{"compound": "Al3 Co2 (001) surface", "space_group": "I4/mmm", "system": "14.1 Å thin film", "method": "HSE06", "magnetic moment [μB/atom]": 0.29}
{"compound": "Ba1 C1 I1 N1 O1 (001) surface", "space_group": "Pnma", "system": "5.9 Å thin film", "method": "HSE12s", "electron affinity [eV]": 1.91}
{"compound": "Ni2 Sn1 Te2", "space_group": "P63/mmc", "system": "2D slab, N = 2 layers", "method": "PBEsol+DMFT", "theoretical band gap [eV]": 0.00}
{"compound": "MgSnPAs", "space_group": "I212121", "system": "In substituting for Sn, 1 in 8", "method": "LDA", "remark": "doubtful: it includes the strain energy of another functional's geometry", "substitution energy [eV]": 0.57}
{"compound": "Ag1 C4 N3", "space_group": "Ima2", "system": "Br_Ag, substituted fraction x = 1/4", "method": "HSE06", "theoretical widest gap near the Fermi level [eV]": 3.066, "theoretical gap between filled and empty levels [eV]": 3.066}
{"compound": "Ni5 Rh6", "space_group": "P-1", "method": "PBEsol", "lattice constant a [Å]": 4.471, "lattice constant b [Å]": 5.749, "lattice constant c [Å]": 5.762, "density [g/cm³]": 11.28, "mean distance to the nearest neighbour [Å]": 2.541, "mean distance from Rh to its 12 nearest neighbours [Å]": 2.588}
{"compound": "TeO2", "space_group": "P212121", "system": "Ni substituting for Te, 25% Ni", "method": "mBJ", "net spin moment of the cell [μB]": 2, "largest spin moment on one atom [μB]": 1.788}
{"compound": "Ga1 Ge1 Sn1 Y2", "space_group": "Cm", "method": "LDA", "density of states within about 0.4 eV of the Fermi level [states/eV per atom]": 0.495}
{"compound": "Al1 Ga3 La3", "space_group": "P-1", "system": "Vac_Ga^0 (next to 2 Ga), 28-atom simulation cell", "method": "r²SCAN+D4+SOC", "density of states within about 0.4 eV of the Fermi level [states/eV per atom]": 0.735}
{"compound": "Nb1 Si2 Ti3", "space_group": "Fmm2", "method": "HSE06", "remark": "doubtful: it includes the strain energy of another functional's geometry", "energy of mixing from Ti2Si and Nb2Si in the I4/mcm structure [meV/atom]": -23.02}
{"compound": "Ag2 Ba1 Pd1", "space_group": "R-3m", "method": "HSEsol", "density of states within about 0.2 eV of the Fermi level [states/eV per atom]": 0.376, "mean Fermi velocity [10⁵ m/s]": 7.132}
{"compound": "Co1 Ir1 Ni2 Sc4", "space_group": "R-3m", "method": "PBEsol", "lowest optical phonon at the zone centre (negative if imaginary) [cm⁻¹]": 103.0}